When Al3PAs2 in Imm2 is calculated with GFN1-xTB (tight binding), the shear modulus (Hill average) is 31.76 GPa, the Young's modulus (Hill average) is 82.51 GPa, the Poisson's ratio (Hill average) is 0.299, the Vickers hardness (empirical estimate) is 4.796 GPa, the longitudinal speed of sound in a polycrystal is 5.734 km/s and the transverse speed of sound in a polycrystal is 3.070 km/s. When Al2La (Fd-3m) is measured, the C11 is 144 GPa. When cubic Laves phase Al$_{2}$La in #227 is calculated with PET-OMAD-S (machine-learned potential), the shear modulus (Hill average) is 31.59 GPa, the Young's modulus (Hill average) is 80.93 GPa, the elastic constant C11 is 122.2 GPa, the elastic constant C12 is 31.24 GPa, the elastic constant C44 is 24.66 GPa and the Poisson's ratio (Hill average) is 0.281. We ran PET-OMat-S (machine-learned potential) on rhombohedral GeSi$_{4}$C$_{5}$ in #160 and found that its shear modulus (Hill average) is 174.6 GPa, its Young's modulus (Hill average) is 405.4 GPa, its elastic constant C11 is 452.9 GPa, its elastic constant C12 is 95.30 GPa, its elastic constant C13 is 48.79 GPa and its elastic constant C33 is 502.4 GPa. We ran PET-OMAD-S (machine-learned potential) on Mo3Ag in Pm-3n and found that its shear modulus (Hill average) is 75.42 GPa, its Young's modulus (Hill average) is 204.6 GPa, its elastic constant C11 is 405.7 GPa, its elastic constant C12 is 154.2 GPa and its elastic constant C44 is 52.87 GPa.